* AgCuAl2S4 (I-42m): DFT (r2SCAN) Vzz(Al) 0.90 ×10²¹ V/m², EFG asymmetry parameter η at the Al site 0.00, size of the Al NMR quadrupolar coupling CQ 3.17 MHz, max. NQR freq. (Al) 0.952 MHz, Vzz(S) -6.04 ×10²¹ V/m², EFG asymmetry parameter η at the S site 0.71
* Cs3Hg2CdBr9 (P-3m1): r2SCAN+rVV10 Vzz(Cd) 0.20 ×10²¹ V/m², EFG asymmetry parameter η at the Cd site 0.00